HISS run on Lu-Cu-In compound LuCu4In (space group No. 216) finished: lowest optical phonon at the zone centre (negative if imaginary) = 110.8 cm⁻¹
PET-OMat-S (machine-learned potential) run on zinc tin lead antimonide Zn2SnPbSb4 (space group No. 82), at a pressure of 3 GPa finished: lowest optical phonon at the zone centre (negative if imaginary) = 32.48 cm⁻¹
r2SCAN run on lanthanum lutetium niobium oxide LaLuNb2O8 (space group No. 8), +1% isotropic strain within the (001) plane finished: lowest optical phonon at the zone centre (negative if imaginary) = -40.53 cm⁻¹, mean electronic relative permittivity = 4.842, long-wavelength refractive index (mean over directions) = 2.200
PBEsol run on NaCl-type InAs, +2% biaxial strain in (001), no Poisson relaxation finished: lowest optical phonon at the zone centre (negative if imaginary) = 94.47 cm⁻¹
CHGNet 0.3.0 (machine-learned potential) run on cadmium tin sulfide CdSnS2 (space group No. 12), -2.4% isotropic strain within the (001) plane finished: lowest optical phonon at the zone centre (negative if imaginary) = -71.36 cm⁻¹
PBEsol run on NbRhCoZn (space group I-4m2), at 20 GPa finished: lowest optical phonon at the zone centre (negative if imaginary) = 188.1 cm⁻¹
r2SCAN run on SiS2 (space group No. 33) finished: lowest optical phonon at the zone centre (negative if imaginary) = 95.18 cm⁻¹, mean electronic relative permittivity = 4.959, long-wavelength refractive index (mean over directions) = 2.227
r2SCAN run on titanium selenide Ti2Se (space group No. 194) finished: lowest optical phonon at the zone centre (negative if imaginary) = 99.29 cm⁻¹
PBEsol run on zinc hafnium oxide ZnHfO3 (space group No. 161), +0.75% strain applied along the [1-100] axis finished: lowest optical phonon at the zone centre (negative if imaginary) = 77.37 cm⁻¹, mean electronic relative permittivity = 4.837, long-wavelength refractive index (mean over directions) = 2.199
r2SCAN run on Ta-Nb-Pt-Al compound TaNbPt4Al6 (space group No. 139) finished: lowest optical phonon at the zone centre (negative if imaginary) = 55.83 cm⁻¹
r2SCAN run on MgBeAsH (space group No. 156), lattice fixed to that of MgBePH finished: lowest optical phonon at the zone centre (negative if imaginary) = 157.9 cm⁻¹
PBEsol run on magnesium cadmium zinc telluride Mg2CdZnTe4 (space group No. 38) finished: lowest optical phonon at the zone centre (negative if imaginary) = 28.71 cm⁻¹, mean electronic relative permittivity = 7.101, long-wavelength refractive index (mean over directions) = 2.665
rVV10 run on TiMoSSe3 (space group No. 156) finished: lowest optical phonon at the zone centre (negative if imaginary) = 22.96 cm⁻¹
PBEsol run on Ga4BAs5 (space group No. 160), +0.5% strain applied along the [11-20] axis finished: lowest optical phonon at the zone centre (negative if imaginary) = 45.36 cm⁻¹
HSE06 run on chalcopyrite AgGaTe2, -1.5% strain applied along the [110] axis finished: lowest optical phonon at the zone centre (negative if imaginary) = 32.95 cm⁻¹
MACE-MPA-0 (machine-learned potential) run on 1T-PdSe2 (space group P-3m1), +1% uniaxial strain along [0001] finished: lowest optical phonon at the zone centre (negative if imaginary) = 102.5 cm⁻¹